{"formula": "bare TiN(100)", "case": "reaction MoO2Cl2 → MoO2Cl* + Cl* at a full inhibitor layer of benzaldehyde (bound by benzaldehyde → benzaldehyde*; 2.2 per nm²), 1.78 nm² cell, gas at 10 Pa", "xc": "transition-state theory on rev-vdW-DF2//r2SCAN+rVV10", "remark": "not checked against measurements; from a constrained structure, not a true saddle; its electronic state is in doubt; other bonds change too; the inhibitors move aside, over an unknown barrier; with estimated vibrations", "log10 of the reverse rate constant in s⁻¹ (400 °C)": 6.2}